At the RPBE level, lanthanum yttrium germanide (LaYGe3) (C222_1, #20) (compare: mixture) shows a RPBE band gap of 0.00 eV.
At the RPBE level, Al3B2O20P5 (I-4, #82) (compare: mixture) shows a RPBE band gap of 5.90 eV.